Calculated properties

Formula  System  Functional  Bond length from Ce to the sulfuryl O of the ligand [Å]  Length of the Ce–O(H) bond [Å]  r$_{min}$(Ce–O$_{water}$) [Å]  Length of the longest cerium–water bond [Å]
aqueous [Ce(SO4)(OH)(H2O)7]⁺  tricapped trigonal prismatic, singlet, ligand bound by 1 sulfuryl O; ligand, in any protonation state: sulfate  B3LYP-D4/C-PCM with no outer waters  2.281  2.091  2.492  2.671